Simulation summary

Compound; Space group; Method; Result; experiment
Ni2Mn3W(PO4)6; P1; r²SCAN+U; "electric field gradient (EFG) Vzz at tungsten nuclei -4.57 ×10²¹ V/m²; electric field gradient asymmetry η at the tungsten nucleus 0.64"; -
francium ruthenium fluoride (FrRuF6); R-3m, #166; r²SCAN; V/N 19.4 Å3/atom; -
MgMnGeO4; Pnma, #62; r²SCAN+U; K0 121 GPa; -
ScHBr2; P63/mmc, #194; r²SCAN+rVV10 shifted to the HSE06 gap; "ordinary refractive index at 589 nm 2.41; c-axis refractive index at 589 nm 2.25"; -
thallium lanthanum selenide (TlLaSe2); P63/mmc, #194; r²SCAN + SOC; "energy separation of the spin-split valence bands 0.00 meV; valence-band spin-splitting coefficient α 0.00 eV Å; SOC-induced conduction-band spin splitting 0.00 meV; spin-splitting parameter α of the conduction band 0.00 eV Å"; -
MnRhPtGa; Pmmm; r²SCAN; "Mn-3d N(EF) per eV per Mn atom 0.16; Rh-4d N(EF) per eV per Rh atom 0.40; Pt-5d N(EF) per eV per Pt atom 0.16; Ga-4s N(EF) per eV per Ga atom 0.071; Ga-4p N(EF) per eV per Ga atom 0.15"; -
CaGeF4; Amm2, #38; r²SCAN; "C11 141 GPa; C12 47.5 GPa; C13 41.7 GPa; C22 113 GPa; C23 40.2 GPa; C33 95.5 GPa"; -
YbTi2Al20 intermetallic; Fd-3m, #227; r²SCAN; K0 93 GPa; -
potassium yttrium manganese selenide (KYMnSe3); Cmcm, #63; r²SCAN+rVV10 shifted to the HSE06 gap; "a-axis refractive index at 589 nm 2.51; index of refraction for b-polarized light (589 nm) 2.29; c-axis refractive index at 589 nm 2.55"; -
La2Co3Si; R-3m; r²SCAN; "3p orbital population per Si atom (occupied states) 2.9; silicon 3p band centre (filled states only, Fermi level at zero) -3.54 eV"; -
IrCuZn2; P4/mmm; r²SCAN; "Drude plasma energy ħΩ_p 5.40 eV; Fermi-surface rms average of vF 7.67 ×10⁵ m/s; λ × ρ0 13.7 ×10⁻¹⁶ Ω m²; minimum plasma frequency 4.88 eV; maximum Drude plasma frequency 6.32 eV; resistivity × MFP along the best axis 10.0 ×10⁻¹⁶ Ω m²"; -
cesium lithium titanium chloride (Cs2LiTiCl6); Immm, #71; r²SCAN+U+rVV10; "effective hole mass along the crystallographic c axis 3.5 m_0; hole effective mass along [100] 3.8 m_0; mh* (∥ b) 6.8 m_0"; -
sodium calcium osmium oxide (Na3Ca2OsO6); C2/m, #12; r²SCAN; separation of the two highest valence bands in the VBM spin channel 0.04 eV; -
strontium titanium vanadium oxide (SrTiVO5); C2/c, #15; r²SCAN+U; mean combined spin moment of each V atom and the polarization it induces 1 Bohr magnetons; -
UHg2 intermetallic; P6/mmm, #191; r²SCAN; D_calc 14.8 g/cm3; density = 15.29 g/cm³ (hexagonal)
scandium palladium germanide (ScPdGe); P-6m2, #187; r²SCAN; "L* 78; CIELAB red-green coordinate a* 7; b* value 8; CIELAB chroma C* 11"; -